With r2SCAN+rVV10, we obtain for an m-ZrO2 (100) slab in vacuum (P21/c, 6 cation layers) (2×1 lateral cell, bare surfaces) (remark: not checked against measurements) a spacing between cation layers 1 and 2 (counted from the surface, mean of both faces) of 2.215 Å, a spacing between cation layers 2 and 3 (counted from the surface, mean of both faces) of 2.809 Å and a spacing between cation layers 3 and 4 (counted from the surface, mean of both faces) of 2.257 Å. Calculations on a free-standing (001) film of 6 cation layers cut from polar orthorhombic (Pca21) HfO2 (polar axis c, with 2 H2O taken up on each face per 26 Å² cell, faces named by its polarization as cut) with r2SCAN+rVV10 (remark: not checked against measurements; the film left that phase as it relaxed, and what it became depends on the search) yield a spacing between cation layers 1 and 2 (counted from the polarization's positive face) of 2.313 Å, a spacing between cation layers 2 and 3 (counted from the polarization's positive face) of 2.820 Å, a spacing between cation layers 3 and 4 (counted from the polarization's positive face) of 2.298 Å, a spacing between cation layers 4 and 5 (counted from the polarization's positive face) of 2.820 Å and a spacing between cation layers 5 and 6 (counted from the polarization's positive face) of 2.314 Å. Calculations on a freestanding Hf0.5Zr0.5O2 membrane with (100) faces and 6 cation layers, derived from the polar oIII polymorph (Pca2_1) (spontaneous polarization along c, Hf/Zr/Hf/Zr plane sequence, top and bottom surfaces each with 2 HCl added per 26 Å²) with r2SCAN+rVV10 (remark: not checked against measurements) yield a spacing between cation layers 1 and 2 (counted from the polarization's positive face) of 2.644 Å, a spacing between cation layers 2 and 3 (counted from the polarization's positive face) of 2.631 Å, a spacing between cation layers 3 and 4 (counted from the polarization's positive face) of 2.628 Å, a spacing between cation layers 4 and 5 (counted from the polarization's positive face) of 2.631 Å and a spacing between cation layers 5 and 6 (counted from the polarization's positive face) of 2.648 Å.